DFT results

Compound & Space group & System & Theory & Work function [eV] \\
\hline
NdNi2Si2 & I4/mmm & (103) surface, spin polarisation off & r2SCAN & 3.90 \\
YPtAu2 & Pmmn & (102) surface & r2SCAN & 4.16 \\